First-principles data

- rock-salt strontium sulfide [#225], +3.6% uniaxial strain along [111]: LDA E_strain 6.954 meV/atom, tension-positive uniaxial stress 2.648 GPa
- fcc copper, -0.8% biaxial strain in the (001) plane: MACE-MPA-0 (machine-learned potential) E_strain 0.514 meV/atom, ⟨σ∥⟩ (tension positive) -0.883 GPa
- c-boron nitride, -1% uniaxial strain along [110]: SevenNet-0 (machine-learned potential) E_strain 1.154 meV/atom, tension-positive uniaxial stress -6.270 GPa
- wurtzite silicon carbide, +4.5% biaxial strain in the (10-10) plane: PBE E_strain 64.89 meV/atom, ⟨σ∥⟩ (tension positive) 20.57 GPa
- MgGeN2 [R-3m], +0.8% uniaxial strain along [0001]: PBE E_strain 0.748 meV/atom, tension-positive uniaxial stress 3.217 GPa
- parascandolaite (potassium magnesium fluoride), +0.8% biaxial strain in the (001) plane: WC E_strain 0.584 meV/atom, ⟨σ∥⟩ (tension positive) 1.176 GPa
- Au2S [Pn-3m], +1% biaxial strain in the (001) plane: PBEsol+D3 E_strain 0.093 meV/atom, ⟨σ∥⟩ (tension positive) 0.060 GPa
- D022 vanadium trialuminide [#139], +4.5% uniaxial strain along [110], other dimensions held: PET-OMAD-S (machine-learned potential) E_strain 21.58 meV/atom, tension-positive uniaxial stress 10.31 GPa
- graphite (carbon) [#194], +0.5% biaxial strain in the (0001) plane: r2SCAN+rVV10 E_strain 1.632 meV/atom, ⟨σ∥⟩ (tension positive) 6.311 GPa
- ordered Si₀.₅Ge₀.₂₅Sn₀.₂₅ [#115], -1.5% biaxial strain in the (001) plane: PBE E_strain 4.317 meV/atom, ⟨σ∥⟩ (tension positive) -1.832 GPa
- ordered Sc₀.₅Al₀.₅N [#115], +2% biaxial strain in the (001) plane, other dimensions held: PET-OMAD-S (machine-learned potential) E_strain 10.59 meV/atom, ⟨σ∥⟩ (tension positive) 6.668 GPa
- CaF₂ (calcium fluoride) [#225], +4.5% biaxial strain in the (001) plane, other dimensions held: PET-OMat-S (machine-learned potential) E_strain 31.13 meV/atom, ⟨σ∥⟩ (tension positive) 7.144 GPa
- B₂NP [#8], +1.5% uniaxial strain along [010], other dimensions held: GFN1-xTB (tight binding) E_strain 3.498 meV/atom, tension-positive uniaxial stress 7.720 GPa
- rock-salt strontium telluride, +2.4% biaxial strain in the (110) plane, other dimensions held: SevenNet-0 (machine-learned potential) E_strain 8.176 meV/atom, ⟨σ∥⟩ (tension positive) 1.365 GPa
- B1 lithium chloride, +1.2% biaxial strain in the (001) plane: PBE E_strain 0.491 meV/atom, ⟨σ∥⟩ (tension positive) 0.646 GPa
- zinc-blende boron phosphide [#216], +0.75% uniaxial strain along [111]: r2SCAN E_strain 0.819 meV/atom, tension-positive uniaxial stress 3.134 GPa
- rock-salt niobium carbide [#225], +2% biaxial strain in the (001) plane: MEAM (force field) E_strain 15.97 meV/atom, ⟨σ∥⟩ (tension positive) 10.34 GPa
- ZrSiC₂ [#156], -4.5% biaxial strain in the (0001) plane, other dimensions held: PBEsol E_strain 67.16 meV/atom, ⟨σ∥⟩ (tension positive) -19.61 GPa
- hexagonal zinc sulfide, -3% uniaxial strain along [0001]: PET-OMat-S (machine-learned potential) E_strain 7.119 meV/atom, tension-positive uniaxial stress -3.637 GPa
- CsCl-type GaRu, -1% biaxial strain in the (110) plane: PET-MAD-S 1.6 (machine-learned potential) E_strain 2.635 meV/atom, ⟨σ∥⟩ (tension positive) -3.250 GPa
- zinc-blende gallium arsenide, -1% biaxial strain in the (001) plane: PBE E_strain 1.595 meV/atom, ⟨σ∥⟩ (tension positive) -1.090 GPa
- rock-salt strontium oxide [#225], +0.75% biaxial strain in the (001) plane: rigid-ion Morse (force field) E_strain 1.095 meV/atom, ⟨σ∥⟩ (tension positive) 1.347 GPa
- Li₃Sb (lithium antimonide) [#225], +0.8% uniaxial strain along [110]: PET-OMat-S+D3(BJ) (machine-learned potential) E_strain 0.240 meV/atom, tension-positive uniaxial stress 0.564 GPa
- alpha-LiFeO2-type lithium indium oxide, +2% biaxial strain in the (001) plane, other dimensions held: PET-OMAD-S (machine-learned potential) E_strain 8.363 meV/atom, ⟨σ∥⟩ (tension positive) 5.716 GPa